Simulation summary

| Formula | Space group | Method | Enthalpy of formation [eV per atom] |
|---|---|---|---|
| potassium molybdenum oxide (K₄MoO₄) | No. 2 | r2SCAN meta-GGA | -1.77 |